DFT results

- low-density non-crystalline InGaZnO₄ (mass density 5.53 g/cm³), O atom (bonded to 1 In, 1 Ga and 2 Zn; 3.78 Å from the defect) at an O vacancy holding two H (charge +2; as one H on metal and a hydroxyl; the missing O was bonded to 2 In and 1 Zn; nearest metals In at 2.1 Å, In at 2.1 Å, Zn at 2.6 Å, Zn at 3.6 Å and Zn at 3.6 Å): r2SCAN (remark: not checked against measurements; a learned potential made the glass; without the cell's charged background, about 0.2 eV higher per unit of positive charge; with the core hole its sign may differ) O 1s binding energy shift in the initial-state approximation, relative to the O mean in the pristine film 0.66 eV, initial-state oxygen 1s core-electron binding energy minus that of the same atom without the defect 0.39 eV